First-principles data

When Lu2S3 (R-3c) is calculated with r²SCAN + spin-orbit coupling, the SOC-induced split-off energy of the valence band is 0.13 eV, the valence-band spin splitting Δ_v is 0.00 meV, the k-linear spin-splitting coefficient of the valence band is 0.00 eV Å, the conduction-band spin splitting is 0.00 meV and the SOC-induced spin-splitting parameter α (conduction band) is 0.00 eV Å.

We ran r²SCAN + spin-orbit coupling on BaCa2O3 (P-3m1) and found that its SOC-induced split-off energy of the valence band is 0.060 eV, its valence-band spin splitting Δ_v is 0.00 meV, its k-linear spin-splitting coefficient of the valence band is 0.00 eV Å, its conduction-band spin splitting is 0.00 meV and its SOC-induced spin-splitting parameter α (conduction band) is 0.00 eV Å.

We ran r²SCAN + spin-orbit coupling on LaNaSe4Sr2 (P2/m) and found that its SOC-induced split-off energy of the valence band is 0.35 eV, its valence-band spin splitting Δ_v is 0.00 meV, its k-linear spin-splitting coefficient of the valence band is 0.00 eV Å, its conduction-band spin splitting is 0.00 meV and its SOC-induced spin-splitting parameter α (conduction band) is 0.00 eV Å.

When layered antiperovskite I2Na4O is calculated with r²SCAN + spin-orbit coupling, the SOC-induced split-off energy of the valence band is 0.094 eV, the valence-band spin splitting Δ_v is 0.00 meV, the k-linear spin-splitting coefficient of the valence band is 0.00 eV Å, the conduction-band spin splitting is 0.00 meV and the SOC-induced spin-splitting parameter α (conduction band) is 0.00 eV Å.

We ran r²SCAN + spin-orbit coupling on NaRaIrH6 (F-43m) and found that its SOC-induced split-off energy of the valence band is 0.45 eV, its valence-band spin splitting Δ_v is 44 meV, its conduction-band spin splitting is 4 meV and its SOC-induced spin-splitting parameter α (conduction band) is 0.13 eV Å.

We ran r²SCAN + spin-orbit coupling on BrClLi2 (P3m1) and found that its SOC-induced split-off energy of the valence band is 0.43 eV, its valence-band spin splitting Δ_v is 0.00 meV and its conduction-band spin splitting is 0.00 meV.

We ran r²SCAN + spin-orbit coupling on Fr3RhH6 (Fm-3m) and found that its SOC-induced split-off energy of the valence band is 0.14 eV, its valence-band spin splitting Δ_v is 0.00 meV, its k-linear spin-splitting coefficient of the valence band is 0.00 eV Å, its conduction-band spin splitting is 0.00 meV and its SOC-induced spin-splitting parameter α (conduction band) is 0.00 eV Å.

When BeHgSe2 (I-42d) is calculated with r²SCAN + spin-orbit coupling, the SOC-induced split-off energy of the valence band is 0.35 eV, the valence-band spin splitting Δ_v is 16 meV, the k-linear spin-splitting coefficient of the valence band is 0.33 eV Å and the conduction-band spin splitting is 0.00 meV.

When CuGaSe4Si (I-4) is calculated with r²SCAN + spin-orbit coupling, the SOC-induced split-off energy of the valence band is 0.15 eV, the valence-band spin splitting Δ_v is 0.00 meV, the k-linear spin-splitting coefficient of the valence band is 0.12 eV Å and the conduction-band spin splitting is 0.00 meV.

We ran r²SCAN + spin-orbit coupling on GeLi3S8Sc3 (R-3m) and found that its SOC-induced split-off energy of the valence band is 0.099 eV, its valence-band spin splitting Δ_v is 0.00 meV, its k-linear spin-splitting coefficient of the valence band is 0.00 eV Å, its conduction-band spin splitting is 0.00 meV and its SOC-induced spin-splitting parameter α (conduction band) is 0.00 eV Å.

We ran r²SCAN + spin-orbit coupling on Ru2SiZr (Fm-3m) and found that its SOC-induced split-off energy of the valence band is 0.11 eV, its valence-band spin splitting Δ_v is 0.00 meV, its k-linear spin-splitting coefficient of the valence band is 0.00 eV Å, its conduction-band spin splitting is 0.00 meV and its SOC-induced spin-splitting parameter α (conduction band) is 0.00 eV Å.

We ran r²SCAN + spin-orbit coupling on In2S4Zn (P-42m) and found that its SOC-induced split-off energy of the valence band is 0.065 eV, its valence-band spin splitting Δ_v is 0.00 meV and its conduction-band spin splitting is 0.00 meV.

We ran r²SCAN + spin-orbit coupling on Na4SSe (P4/mmm) and found that its SOC-induced split-off energy of the valence band is 0.23 eV, its valence-band spin splitting Δ_v is 0.00 meV, its k-linear spin-splitting coefficient of the valence band is 0.00 eV Å, its conduction-band spin splitting is 0.00 meV and its SOC-induced spin-splitting parameter α (conduction band) is 0.00 eV Å.

When MgSe2Zn (I-42d) is calculated with r²SCAN + spin-orbit coupling, the SOC-induced split-off energy of the valence band is 0.37 eV, the valence-band spin splitting Δ_v is 0.00 meV and the conduction-band spin splitting is 0.00 meV.

We ran r²SCAN + spin-orbit coupling on CuLaSe3Sr (Cmcm) and found that its SOC-induced split-off energy of the valence band is 0.15 eV, its valence-band spin splitting Δ_v is 0.00 meV, its k-linear spin-splitting coefficient of the valence band is 0.00 eV Å, its conduction-band spin splitting is 0.00 meV and its SOC-induced spin-splitting parameter α (conduction band) is 0.00 eV Å.

We ran r²SCAN + spin-orbit coupling on defect chalcopyrite In2Se4Zn and found that its SOC-induced split-off energy of the valence band is 0.36 eV, its valence-band spin splitting Δ_v is 0.00 meV, its k-linear spin-splitting coefficient of the valence band is 0.06 eV Å, its conduction-band spin splitting is 0.00 meV and its SOC-induced spin-splitting parameter α (conduction band) is 0.08 eV Å.

We ran r²SCAN + spin-orbit coupling on zinc-blende GaP and found that its SOC-induced split-off energy of the valence band is 0.081 eV, its valence-band spin splitting Δ_v is 0.00 meV and its conduction-band spin splitting is 0.00 meV.

When rock-salt PoSr is calculated with r²SCAN + spin-orbit coupling, the SOC-induced split-off energy of the valence band is 2.62 eV, the valence-band spin splitting Δ_v is 0.00 meV, the k-linear spin-splitting coefficient of the valence band is 0.00 eV Å, the conduction-band spin splitting is 0.00 meV and the SOC-induced spin-splitting parameter α (conduction band) is 0.00 eV Å.

We ran r²SCAN + spin-orbit coupling on CaYAsSe (R3m) and found that its SOC-induced split-off energy of the valence band is 0.31 eV, its valence-band spin splitting Δ_v is 0.00 meV, its conduction-band spin splitting is 0.00 meV and its SOC-induced spin-splitting parameter α (conduction band) is 0.12 eV Å.

We ran r²SCAN + spin-orbit coupling on AgF6K2Rh (Fm-3m) and found that its SOC-induced split-off energy of the valence band is 0.25 eV, its valence-band spin splitting Δ_v is 0.00 meV, its k-linear spin-splitting coefficient of the valence band is 0.00 eV Å, its conduction-band spin splitting is 0.00 meV and its SOC-induced spin-splitting parameter α (conduction band) is 0.00 eV Å.